Task: estimate the rev-vdW-DF2//r²SCAN+rVV10 result for the reaction O-H* + RuCpEt(CO)2 → O-RuEt(CO)2* + CpH (RuCpEt(CO)2 = dicarbonyl(cyclopentadienyl)(ethyl)ruthenium) on hydroxylated monoclinic ZrO2(-111), with 4.5 bridging OH per nm² (1.33 nm² cell) (remark: r2SCAN+rVV10 missed its lab check on barriers).
Answer: activation barrier (from the adsorbed state) 1.24 eV and transition-state energy (relative to the separated reactants) 0.52 eV

Q: What does r²SCAN+rVV10 give for the etch step *WOF3 + *F → WOF4(g) (the W is an adatom, and takes F from the terrace) on W(110) with 0.9 F per nm² on its terrace (1.13 nm² cell) (remark: not checked against measurements; a higher saddle may lie on the way)?
A: The activation barrier is 0.88 eV, the reverse barrier (from the adsorbed products) is 0.16 eV and the overall barrier (largest rise from any state to a later one, desorption included) is 4.06 eV.

Task: estimate the HSE06-D3(BJ)//r²SCAN+rVV10 with a ωB97M-V cluster correction result for the etch step (*O)3Si(OH) + HF(g) → (*O)2SiF(OH) + *OH (HF breaking the Si-O back bond) on noncrystalline SiO2 with a mixed termination of Me3SiO (2.1 per nm²) and OH (2.1 per nm²) (at the Si that starts bonded to O at 1.60, O at 1.61, O at 1.62 and O at 1.65 Å, whose 1.60 Å bond breaks, 1.45 nm² cell) (remark: r2SCAN+rVV10 missed its lab check on barriers; one patch of a glass that a learned potential made; one site of one small amorphous model).
Answer: activation barrier (from the adsorbed state) 1.49 eV, transition-state energy (relative to the separated reactants) 1.08 eV and reverse barrier 0.54 eV

Task: estimate the r²SCAN+rVV10 result for the reaction O-H* + GaMe3 → O-GaMe2* + CH4 (first ligand exchange) on hydroxylated rutile SnO2 (110) surface with terminal and bridging OH densities of 4.7 and 4.7 nm⁻² respectively (1.29 nm² cell) (remark: this method missed its lab check on barriers; a higher saddle may lie on the way; sensitive to the slab's thickness).
Answer: activation barrier (from the adsorbed state) 0.44 eV, transition-state energy (relative to the separated reactants) -0.43 eV, reverse barrier (from the adsorbed products) 1.86 eV and overall barrier (largest rise from any state to a later one, desorption included) 0.44 eV

Q: What does r²SCAN+rVV10 give for the reaction C (adatom) + Si (top layer) → C (top layer) + Si (adatom) (an adatom's exchange into the top layer) on Si0.5Ge0.5 (001) 2x1, clean, fully strained to Si, in-plane strain −2.0% (2.36 nm² cell) (remark: not checked against measurements; one random arrangement of the alloy)?
A: The activation barrier is 1.08 eV and the reverse barrier is 1.31 eV.

Task: estimate the optB88-vdW//r²SCAN+rVV10 result for the reaction O-H* + Ru(PhEt)(Et-chd) → O-Ru(Et-chd)(PhEt·H)* (Ru(PhEt)(Et-chd) = (1-ethyl-1,4-cyclohexadiene)(ethylbenzene)ruthenium) on β-Si3N4(0001) slab carrying 6.0 OH and 6.0 NH surface groups per nm² (1.50 nm² cell) (remark: r2SCAN+rVV10 missed its lab check on barriers; a lower path may exist; the slab has a lower form).
Answer: activation barrier (from the adsorbed state) 1.26 eV and transition-state energy (relative to the separated reactants) 0.21 eV

Task: estimate the optB88-vdW//r²SCAN+rVV10 result for the reaction OH* + Hacac → acac* + H2O (Hacac = acetylacetone (enol)) on Cu2O(100) surface bearing 5.6 bridging OH groups per nm², representing the native oxide of copper (1.43 nm² cell) (remark: r2SCAN+rVV10 missed its lab check on barriers).
Answer: activation barrier (from the adsorbed state) 0.81 eV and transition-state energy (relative to the separated reactants) -0.11 eV

Task: estimate the RPBE//r²SCAN+rVV10 result for the reaction Cl* + H* → HCl(g) (recombinative desorption) with one atom from each of two neighbouring top atoms that aren't dimerised (GeH-Cl and GeH-H) on otherwise H-covered Ge(001)-2×1 with its in-plane lattice constant strained by −1.5% (2.48 nm² cell) (remark: r2SCAN+rVV10 missed its lab check on barriers; a lower path may exist).
Answer: activation barrier 1.66 eV and reverse barrier (from the adsorbed products) 1.50 eV

Task: estimate the optB88-vdW//r²SCAN+rVV10 result for the reaction O-H* + Hf(MeCp)2Me(OMe) → O-Hf(MeCp)2(OMe)* + CH4 (Hf(MeCp)2Me(OMe) = methoxo(methyl)bis(methylcyclopentadienyl)hafnium) on amorphous TiO2 with 4.1 OH/nm² (1.46 nm² cell) (remark: r2SCAN+rVV10 missed its lab check on barriers; one patch of a glass that a learned potential made).
Answer: activation barrier (from the adsorbed state) 0.45 eV and transition-state energy (relative to the separated reactants) -1.24 eV

Task: estimate the rev-vdW-DF2//r²SCAN+rVV10 result for the reaction BH2* + H* → BH* + H2(g) (elimination from an adsorbed fragment; the group's H leaves with the other site's H) at neighbouring atoms of two dimers in one row (Ge-BH2 and Ge-H) on otherwise H-terminated Si(001)-(2×1) (2.36 nm² cell) (remark: not checked against measurements; a lower path may exist; other bonds change too; the surface rearranged as it relaxed).
Answer: activation barrier 2.59 eV

Task: estimate the HSE06-D3(BJ)//r²SCAN+rVV10 with a ωB97M-V cluster correction result for the reaction B2H6(g) → BH3* + BH3(g) (dissociative adsorption) at two bonded surface atoms (bare Si and bare Si) on otherwise H-terminated Si(110) (1.25 nm² cell) (remark: r2SCAN+rVV10 missed its lab check on barriers; the products lie above the transition state; the saddle covers only part of the step).
Answer: activation barrier (from the adsorbed state) 0.45 eV, transition-state energy (relative to the separated reactants) 0.10 eV and overall barrier (largest rise from any state to a later one, desorption included) 0.53 eV

Q: What does rev-vdW-DF2//r²SCAN+rVV10 give for the etch step *AlCl + HCl(g) → *AlCl-Cl + H (on 1 Cl) (HCl splitting its H-Cl bond) on surface-chlorinated α-Al2O3(0001) with terminal Cl and bridging OH coverages of 5.1 and 5.1 nm⁻², respectively (1.37 nm² cell) (remark: not checked against measurements)?
A: The activation barrier (from the adsorbed state) is 0.50 eV, the transition-state energy (relative to the separated reactants) is 0.33 eV and the overall barrier (largest rise from any state to a later one) is 0.50 eV.